freestanding anatase-phase (I41/amd) TiO2 nanosheet with (001) faces and 6 cation layers, 2×2 supercell, 3 NH3 adsorbed on each surface per 57 Å² cell by one-shot HSE06 on r2SCAN+rVV10 orbitals and geometries (remark: not checked against measurements; these methods wrongly put other TiO2 phases below rutile) → formation energy from bulk rutile (P42/mnm) and free NH3 molecules at 0 K 47.5 meV per cation, bulk transformation energy from rutile (P42/mnm) to the polymorph from which the slab was cut -90.5 meV per cation